Calculated properties

free-standing brookite TiO<sub>2</sub>(100) slab with 6 cation layers, reference cell for hkl: 9.2 × 5.4 × 5.1 Å, adsorbate loading per face: 3 HF per 28 Å²; r2SCAN+rVV10 (remark: not checked against measurements); average M–OH bond length for surface OH coordinated to 2 cations 1.94 Å; Bader group charge averaged over surface OH species with 2-fold cation coordination -0.55 e; mean net charge (Bader) on surface H<sub>2</sub>O with no bonded cation neighbours 0.08 e
Al (space group Fm-3m), neutral Al vacancy; RPBE on rescaled r2SCAN geometries (remark: not checked against measurements); ΔE<sub>f</sub> 0.58 eV; vs experiment: Al (Fm-3m): vacancy formation energy = 68 kJ/mol
aqueous half-reaction [Cu(C3H4N2)2(H2O)4]²⁺ + e⁻ ⇌ [Cu(C3H4N2)2]⁺ + 4 H2O, ligand, in any protonation state: imidazole; ωB97M-V/C-PCM//B3LYP-D4 with no outer waters and a literature proton hydration energy (remark: the same calculation in ωB97M-V/SMD missed its lab check); standard redox potential (vs. SHE) 1.02 V
the gas-phase reaction Al(CH3)F2 → Al(CH3)F + F; rev-vdW-DF2//PBE0-D3(BJ) (remark: not checked against measurements); ΔH<sub>rxn</sub> at 298 K 661.0 kJ mol⁻¹
F⁺ fragment ion production via e⁻ + VF<sub>4</sub> → VF<sub>3</sub> + F⁺ + 2e⁻ in the gas phase; B2GP-PLYP-D3(BJ)//ωB97X-D3(BJ) (remark: not checked against measurements; a structure keeps a stray imaginary mode); reaction threshold energy from thermochemistry at 0 K 22.01 eV
interfacial Pd in the Cu(111)/Ta-TaN(0001) coincidence interface (Ta-terminated TaN, WC structure type), A = 0.66 nm² per solute, coincidence lattice of 4:3 surface meshes, azimuthal rotation 30°, TaN strained by -0.6% and -0.6%; PBEsol (remark: not checked against measurements; an idealized interface, with no sites tried inside the TaN); lowest segregation energy, referenced to a substitutional site in bulk Cu (negative values favour segregation) -0.22 eV
m-Hf<sub>0.5</sub>Zr<sub>0.5</sub>O<sub>2</sub> (010) slab in vacuum (P21/c, 6 cation layers), Hf/Zr/Hf/Zr plane sequence, 1 O replaced per side per 27 Å² cell, with 2 Cl for every O removed; r2SCAN+rVV10 (remark: the same calculation in HSE06 missed its lab check; the k-mesh can miss a band edge); depth of the bulk valence band maximum below the higher of the two surface vacuum levels 8.56 eV; bulk-based ionization potential (IP) of the surface with lower E<sub>vac</sub> 8.16 eV
fluorite CaF<sub>2</sub>, Sc-for-Ca substitution; r2SCAN; Sc–F nearest-neighbour bond length for charge +1 2.18 Å; magnitude of the Sc displacement from its lattice site for defect charge +1 0.01 Å; Sc–F nearest-neighbour bond length for charge -2 2.27 Å; magnitude of the Sc displacement from its lattice site for defect charge -2 0.31 Å
C in place of one Si atom 0.3 Å below the Si-terminated C49-TiSi2(021) surface, axes a < c < b, C relaxes off the site; BEEF-vdW on rescaled rev-vdW-DF2 geometries (remark: the same calculation in rev-vdW-DF2 missed its lab check on pure metals; the real surface would probably be partly covered by its own adatoms); substitution energy E<sub>subst</sub> with CH<sub>4</sub> gas minus 2 H<sub>2</sub> as the C source and solid Si as the Si sink 2.86 eV; impurity segregation energy, E(this site) − E(same site type 5.1 Å deep) -1.36 eV
gaseous GeH2(NH2)2⁺, doublet, cation of: diaminogermane; ωB97X-D3(BJ); centre-to-ligand Ge–H distance 1.512 Å; centre-to-ligand Ge–N distance 1.862 Å; H–Ge–H valence angle 123 degrees; hydrogen–germanium–nitrogen angle 110 degrees; N–Ge–N valence angle 87 degrees
substitutional P at a lattice site 2.2 Å below the stepped Ir(211) surface; rev-vdW-DF2 (remark: metastable, as the impurity lies over 1 eV lower away from the site); perpendicular height of phosphorus measured from the outermost atoms of the clean surface -2.03 Å; distance of P from the ideal lattice position 0.53 Å; shortest P–Ir distance 2.35 Å; P Bader charge 0.38 e; maximum displacement of the host atoms 0.14 Å
gas-phase dissociative electron attachment e⁻ + AsH(vinyl) → As(vinyl)⁻ + H; B2GP-PLYP-D3(BJ)//ωB97X-D3(BJ) (remark: not checked against measurements); reaction threshold energy from thermochemistry at 0 K 1.81 eV
bare W(110), reaction MoO2Cl2 → MoOCl2* + O* at a full inhibitor layer of pyridine (bound by pyridine → C5H4N* + ½ H2; 4.7 per nm²), less one molecule per cell,, 1.48 nm² cell, gas at 10 Pa; transition-state theory on optB88-vdW//r2SCAN+rVV10 (remark: not checked against measurements; from a constrained structure, not a true saddle; its electronic state is in doubt; the inhibitors move aside, over an unknown barrier; the rate leaves out the wait in a deeper state, so may be far too fast; the top may be a constrained point on the way into the layer; with estimated vibrations); Arrhenius E<sub>a</sub> of the reaction from the adsorbed state at 400 °C 0.81 eV; log10[k(400 °C)/s⁻¹] for the adsorbed precursor state reacting 7.5; log10 of the back-reaction rate constant in s⁻¹ at 400 °C -8.4; log10 of the reaction probability per impingement at T = 400 °C 0.0
N_O in amorphous In-Zn oxide (In:Zn = 1:5), O site originally coordinated by four Zn atoms at 1.93, 1.99, 2.04 and 2.07 Å; HSE06 (relaxed in HSE06) (remark: a learned potential made the glass; not checked against measurements, and a related check on crystals missed; one site in one model); effective U parameter (correlation energy) -0.42 eV
gaseous Ni(CO)(CNMe)⁻, doublet, anion of: carbonyl(methyl isocyanide)nickel; ωB97X-D3(BJ); net Hirshfeld charge on the Ni atom -0.24 e; Hirshfeld (stockholder) charge of bound CO -0.32 e; Hirshfeld charge on the methyl isocyanide ligand -0.44 e; Hirshfeld spin population ρ<sub>spin</sub>(Ni) -0.01; carbonyl ligand Hirshfeld spin population 0.32; Hirshfeld spin population on the methyl isocyanide ligand 0.69
rutile SnO2 (space group P42/mnm), Ga on Sn's site, in the growth that favours it most, with chemical potentials relative to the elements of -3.57 eV for Ga and -3.41 eV for Sn; r2SCAN with HSE06 band edges (remark: not checked against measurements); E<sub>form</sub> at the VBM (q = +1) 2.16 eV; E<sub>form</sub> at the VBM (q = -1) 3.13 eV; E<sub>form</sub> (E<sub>F</sub> at midgap) 1.71 eV
a-HfO<sub>2</sub> with a surface OH coverage of 6.7 per nm², reaction O-H* + Hf(MeCp)2Me2 → O-Hf(MeCp)Me2* + MeCpH (Hf(MeCp)2Me2 = dimethylbis(methylcyclopentadienyl)hafnium) at a full inhibitor layer of aniline (bound by aniline + OH* → C6H6N* + H2O; 4.2 per nm²), less one molecule per cell,, 1.19 nm² supercell; HSE06-D3(BJ)//r2SCAN+rVV10 (remark: not checked against measurements; a surface atom is drawn up, over an unknown barrier; one patch of a glass that a learned potential made); reaction energy to the adsorbed products, relative to the separated reactants 1.71 eV; reaction energy including product desorption, relative to the separated reactants 0.84 eV
reaction RuFCl<sub>3</sub>(g) + e⁻ → RuFCl<sub>2</sub>⁻(g) + Cl(g); r2SCAN-D4//ωB97X-D3(BJ) (remark: not checked against measurements; a ground state's spin is unsure); reaction threshold energy from thermochemistry at 0 K -0.66 eV
amorphous phase of InGaZnO<sub>4</sub> (3 K/ps quench), O atom (bonded to 2 Ga and 1 Zn at 1.81 to 1.95 Å), defect-free, melt-quenched sample 1; HSE06 on r2SCAN geometries (remark: such values missed their lab check; a learned potential made the glass); C_Q(¹⁷O) 4.94 MHz
a shorted capacitor of polar (Pca21) Hf0.5Zr0.5O2 (111) between Ru(0001) electrodes, 6 cation planes thick, ordered alloy, hcp Ru strained to fit the film, abrupt single-domain model, polarization counted from cubic fluorite, with W in place of all the outermost cations and 1 O added for each outermost cation at its top interface, polarized away from the top interface, at the interface that the polarization points away from; r2SCAN+rVV10 (remark: not checked against measurements; the film became distorted at an interface; the film reconstructed here); 2D density of O(film)···Ru(electrode) close contacts 13.3 per nm²; closest O(film)···Ru(electrode) contact 1.97 Å; mean interfacial bond length between film O and electrode Ru 2.12 Å; 2D density of W(film)···Ru(electrode) close contacts 4.4 per nm²; closest W(film)···Ru(electrode) contact 3.65 Å; mean interfacial bond length between film W and electrode Ru 3.67 Å
O vacancy with added H near the amorphous HfO<sub>2</sub>/amorphous InGa<sub>3</sub>Zn<sub>2</sub>O<sub>8</sub> interface, 2.0 Å into the a-HfO<sub>2</sub> from interface 1; HISS (remark: one site in one model; shallow levels aren't counted; the passivant doesn't stay bonded at the defect; includes a wider rearrangement of the stack); stable defect charge from VBM to CBM of amorphous InGa<sub>3</sub>Zn<sub>2</sub>O<sub>8</sub> 3 e
gaseous AuCl2⁺, cation of: gold dichloride; ωB97M-V//ωB97X-D3(BJ) (remark: a ground state's spin is unsure); 2S+1 (ground state) 3
Si (space group Fd-3m), ordered alloy with C on 1 of 32 Si sites, neutral Si31C cell of symmetry I-43m, in tension along [111], other stresses relaxed; r2SCAN (remark: past the peak, where the crystal may have given way); Si-C bond length (most elongated bond of this type) under a tensile strain of 13.1% 3.378 Å
an isolated pair of neutral Ar and Re atoms, lowest electronic state found, relative to the separate atoms; scalar-relativistic PBE0 (remark: not checked against measurements; lacks spin-orbit coupling, which matters here); interatomic potential energy U(r) at r = 1.6 Å 12.68 eV; interatomic potential energy U(r) at r = 1.8 Å 6.318 eV; interatomic potential energy U(r) at r = 2 Å 3.245 eV; interatomic potential energy U(r) at r = 2.2 Å 1.784 eV; interatomic potential energy U(r) at r = 2.4 Å 1.051 eV; interatomic potential energy U(r) at r = 2.6 Å 0.642 eV